Calculated properties

When oxygen at an interstitial site near the junction of monoclinic-phase HfO2(001) and amorphous SiO2 (5.1 Å into the monoclinic HfO2 from interface 2, bonded to 3 Hf + 1 O at charge +2, bonded to 3 Hf at charge -2) is calculated with r²SCAN (remark: one site in one model; the defect moves or rebonds away from this site; the same calculation in HSE06 missed its lab check), the ε(0/-2) − E_VBM (monoclinic HfO2) is 1.02 eV.